Task: estimate the BEEF-vdW result for SrMg7O8 (No. 156).
Answer: electron effective mass 0.35 m0

Task: estimate the r²SCAN result for LuSb2O4Cl (No. 123).
Answer: electron effective mass 0.28 m0

Task: estimate the LDA result for cubic cesium silver bismuth bromide (at p = 2 GPa).
Answer: electron effective mass 0.26 m0

Q: What does HSE06 give for SiGe9 (No. 160) (remark: doubtful)?
A: The electron effective mass is 0.07 m0.

Task: estimate the SCAN+rVV10 result for Hf2TiGeC4 (No. 156).
Answer: electron effective mass 0.51 m0

Q: What does r2SCAN+D3(BJ) give for LiIrO2 (No. 166)?
A: The electron effective mass is 1.05 m0.

Task: estimate the LDA result for LiCaScF6 (No. 174) (remark: doubtful).
Answer: electron effective mass 4.34 m0

Task: estimate the r²SCAN result for KBeSb (No. 194).
Answer: electron effective mass 0.49 m0

Task: estimate the GGA-PBEsol result for Ba2Y2O5 (C2/m).
Answer: electron effective mass 0.69 m0

Task: estimate the PBEsol+U result for CaCdZn3Se5 (No. 44).
Answer: electron effective mass 0.13 m0

Q: What does SOGGA11 give for ScInN2 (No. 129)?
A: The electron effective mass is 0.33 m0.

Q: What does AM05 give for Al2Si2AsP (Cm) (remark: doubtful)?
A: The electron effective mass is 0.34 m0.